{"compound": "reaction AlH(Cp)* → AlH* + (Cp)* on Al-terminated NiAl(100)", "method": "optB88-vdW//rev-vdW-DF2", "remark": "the same calculation in rev-vdW-DF2 missed its lab check; an adsorbate's ring lies on the surface, and has nearly left its metal; the barrier may be far too high, as the path may not begin at the reactant's lowest pose; no saddle, as the path falls straight to the products", "energy barrier of the proposed pathway from the adsorbed reactant [eV]": 0.62}
{"compound": "the reaction Ru(C2H5)Cp(CO)2* → Ru(C2H5)(CO)2* + (Cp)* on Ru(0001) precovered with 1.3 (Cp) per nm²", "system": "1.59 nm² cell", "method": "optB88-vdW//rev-vdW-DF2", "remark": "the same calculation in rev-vdW-DF2 missed its lab check on clean surfaces' barriers; no saddle, and the path may rise further", "energy barrier of the proposed pathway from the adsorbed reactant [eV]": 0.28, "Ea,app along the proposed path (gas-phase reactant as reference) [eV]": -2.42}